α-cristobalite SiO2(101) with 4.9 Q³ silanols/nm², C atom (in C8H21HfN2O2; bonded to 3 H and N; one of 2 alike) of the adsorbed product of the step O-Hf(NEtMe)3* + glycol → O-Hf(NEtMe)2(OCH2CH2OH)* + HNEtMe (earlier: Hf(NEtMe)4 binds at O-H and loses NEtMe as HNEtMe), coverage 0.61 per nm²; PBEsol ΔSCF on r2SCAN+rVV10 geometries (remark: its lab check passed, but had no case like this; the product may have lower forms); core-level C 1s binding energy (from the vacuum level of the adsorbate-free surface, calibrated to one measured line): 290.89 eV